[r2SCAN+D3(BJ)] Ti4V3C2N5 in P-1: density of states within about 0.4 eV of the Fermi energy = 0.458 states/eV per atom
[HSE06+D3(BJ)] ScSe5 in Cmcm, Te_{Se} (3-fold site), 1 of 30 replaced (remark: doubtful): density of states within about 0.4 eV of the Fermi energy = 0.178 states/eV per atom
[LDA] V3Te2 in I4/mmm, v_{V}^{0} (9-fold site), supercell of 25 atoms: density of states within about 0.4 eV of the Fermi energy = 0.812 states/eV per atom
[HSE06+D3(BJ)] Ti3Te2 in I4/mmm, neutral Te-on-Ti antisite (9-fold site), 45-atom cell: density of states within about 0.4 eV of the Fermi energy = 0.470 states/eV per atom
[optB88-vdW] Nb2VNi in Ama2: density of states within about 0.4 eV of the Fermi energy = 1.265 states/eV per atom
[HSE06] Mo2Rh5Co in Amm2, neutral Mo vacancy (site 2 of 2), 32-atom cell: density of states within about 0.4 eV of the Fermi energy = 0.465 states/eV per atom, spin polarization around the Fermi energy = -0.41 %, total spin magnetic moment of the cell = 9.829 μ_B, largest atomic spin magnetic moment = 2.363 μ_B
[optB86b-vdW] Ti5Al11 in P4mm, Ti_{Al}^{0} (site 1 of 7), supercell of 32 atoms: density of states within about 0.4 eV of the Fermi energy = 0.559 states/eV per atom
[PBEsol] Ag2Te2S in P-1, Se_{Te} (next to 3 Ag and 1 Te), 1 of 12 replaced: density of states within about 0.4 eV of the Fermi energy = 0.383 states/eV per atom